Cl adsorbed on clean Au(100), coverage 0.7 nm⁻², reaction HCl(g) → Cl(surface) + 1/2 H2(g), in-plane supercell area: 1.34 nm2
functional: r2SCAN+rVV10
remark: this method missed its lab check
avg. reaction energy, zero to current coverage: -0.61 eV

HBr-covered Si(111)-(2×2) adatom–rest-atom reconstruction (2.0 HBr per nm², starting from the bare surface), reaction HBr(g) → HBr(surface, split or whole), in-plane supercell area: 1.53 nm2
functional: RPBE//r2SCAN+rVV10
remark: r2SCAN+rVV10 missed its lab check on metals; a rebuilt layer, which a real surface needn't reach
avg. reaction energy, zero to current coverage: -2.51 eV
mean energy change of the reaction on going from 0.7 nm⁻² to this coverage: -2.53 eV